r2SCAN run on Ca2HfO4 (111) surface (space group Pbam, orthorhombic) (remark: with the H2O split) finished: cation-site H2O adsorption energy = -2.05 eV, cation-site adsorption energy of H2O relative to that of NH3 = -1.03 eV
r2SCAN run on Cs2Pd(IO3)6 (space group R-3), (10-11) surface finished: cation-site H2O adsorption energy = -0.65 eV, cation-site CO adsorption energy = -0.17 eV, cation-site adsorption energy of CO relative to that of H2O = 0.48 eV